r²SCAN predicts that a slab model of the (10-10) surface of Zn₂Cu₃Mg (about 11 Å thick, with nickel in place of the outermost copper) has a calculated band gap Eg of 0.00 eV. MS0 gives tetragonal Co₂BaGe₂ (space group I4/mmm, No. 139) a calculated band gap Eg of 0.00 eV. HSEsol predicts that the (100) surface of CaCoMnGe2 (space group I-4m2) (5.9 Å film) has a calculated band gap Eg of 0.00 eV. PBEsol predicts that the (010) orthorhombic YbNi surface (space group Pnma, No. 62) (film 11.7 angstroms in thickness) has a calculated band gap Eg of 0.00 eV. HSE06 gives the (010) surface of Ba5RhAu2 (space group Pbam) (13.4 Å film) a calculated band gap Eg of 0.00 eV. HSE06 gives the (10-10) rhombohedral AlZn₂Au₄Mg surface (space group R-3m, No. 166) (film 6.5 angstroms in thickness) a calculated band gap Eg of 0.00 eV. HSE06 predicts that the (001) pyrite-type SnN₂ surface (film 7.6 angstroms in thickness) has a calculated band gap Eg of 1.00 eV. LDA gives monoclinic SnSrS₂ (space group Cm, No. 8) a calculated band gap Eg of 0.51 eV. HSE06 gives the (010) monoclinic SnAg₂Sc₂S₆ surface (space group C2/m, No. 12) (film 16.7 angstroms in thickness) a calculated band gap Eg of 1.58 eV. HSE12s+SOC predicts that the (11-20) trigonal WHfN surface (space group P3m1, No. 156) (film 6.2 angstroms in thickness) has a calculated band gap Eg of 0.00 eV. PBEsol gives a slab model of the (110) surface of AuPdCa₂ (about 10 Å thick, with magnesium in place of the outermost calcium) a calculated band gap Eg of 0.00 eV. HSE06 gives tetragonal Pb₃Mg₄Ba₄Ge (space group I4mm, No. 107) a calculated band gap Eg of 0.00 eV.